WC run on Pb2CdSeTe2(11-20) surface (P3m1, no. 156), 8.7 Å film (remark: doubtful: it includes the strain energy of another functional's geometry) finished: surface formation energy = 0.28 J/m^2
DFT-r2SCAN run on SrRhZn(110) surface (Pnma, no. 62), 7.7 Å film finished: surface formation energy = 0.97 J/m^2
DFT-HSE06 run on Rb5Cl4I (C2/m), (100) surface, 13.6 Å film finished: surface formation energy = 0.22 J/m^2
DFT-r2SCAN run on La4AuAg2Ga(10-10) surface (R-3m, no. 166), 6.1 Å film finished: surface formation energy = 0.88 J/m^2